1. 4H-SiC (P63mc), C on Si's site next to interstitial H, 4H polytype, charge 0, Cs symmetry, local vibrational mode: the 4th highest of 5, mostly of atoms other than the defect's H and C, in a phonon gap: r²SCAN (remark: its lab check passed, but had no case like this) Δω$_{harm}$ (¹²C→¹³C at defect C) -1.4 cm^-1, harmonic frequency shift on substituting ¹³C for ¹²C at a neighbouring site 1.58 Å from the defect C atom -14.9 cm^-1